First-principles data

Calculations on gaseous YCl3(NMe3) (name: trichloro(trimethylamine)yttrium) with ωB97M-V//ωB97X-D3(BJ) yield a change in the cation's energy on relaxing from the neutral's geometry (the cation is in loosely held pieces) of -1.79 eV.